Calculated properties

[scalar-relativistic r2SCAN] isolated neutral V–Ge diatomic system, lowest electronic state found, spin-unrestricted: spin-squared expectation value ⟨S²⟩ at 0.25 Å = 0.75, spin-squared expectation value ⟨S²⟩ at 0.3 Å = 0.76, spin-squared expectation value ⟨S²⟩ at 0.35 Å = 0.76, spin-squared expectation value ⟨S²⟩ at 0.4 Å = 0.75, spin-squared expectation value ⟨S²⟩ at 0.45 Å = 0.75, spin-squared expectation value ⟨S²⟩ at 0.5 Å = 0.76
[rev-vdW-DF2] CH3CH2C(O)CCHC(ads) → CH3CHC(O)CCHC(ads) + H(ads) on the Mo(110) surface (remark: not checked against measurements): reaction energy for separately adsorbed reactants and products = -0.20 eV
[PBE0-D3(BJ)] gaseous Mo(CF3)Cl5: dipole moment = 0.86 D, highest occupied molecular orbital (HOMO) energy = -8.43 eV, calculated ΔE_HOMO-LUMO = 2.95 eV, E_ZPE = 55.8 kJ mol⁻¹, standard-state entropy at 298 K = 480 J/(mol K), harmonic frequency of the mode with the highest IR intensity = 1007 cm⁻¹
[r2SCAN+rVV10] polar orthorhombic (Pca21) HfO2 with W on 6.25% of the cation sites and compensating vacancies on 3.12% of the cation sites, stress-free, one quasi-random Hf29W2O64 cell, uniform polarization reversal with the polar and spacer layers swapping roles (remark: not checked against measurements): energy barrier to polarisation reversal, ΔEb = 79.1 meV per formula unit, energy offset of the reversed-polarization state from the starting state, without dopant migration = 7.5 meV per formula unit, Ps = ΔP/2 along the c axis = 56.0 μC/cm²